rev-vdW-DF2 gives an ordered monolayer of the phosphonic acid C4H11O3P (R-PO(OH)2 → RPO3* + H2, R = butyl) on pristine (111) facet of Au (3.43 molecules/nm², 1 per cell) (remark: not checked against measurements; without the herringbone reconstruction) a per-molecule reaction energy ΔE_r (from the uncoated surface and gaseous reactant, ΔE_r < 0 favorable) of 0.89 eV, a monolayer formation energy per unit area from the uncoated surface and the gas (negative if favourable) of 3.0 eV/nm² and a work function of the surface without the monolayer of 5.46 eV.

rev-vdW-DF2 gives an ordered monolayer of the phosphonic acid C12H27O3P (R-PO(OH)2 → RPO3H* + ½ H2, R = dodecyl) on bare θ-TaN(0001), ending in Ta (4.48 molecules/nm², 1 per cell) (remark: not checked against measurements; the uncoated surface has a lower, rebuilt form) a per-molecule reaction energy ΔE_r (from the uncoated surface and gaseous reactant, ΔE_r < 0 favorable) of -4.08 eV and a monolayer formation energy per unit area from the uncoated surface and the gas (negative if favourable) of -18.3 eV/nm².